DFT results

r2SCAN+rVV10 gives Ag2HgSnTeSe3 in Cm a magnetic moment per atom of 0.00 μB/atom.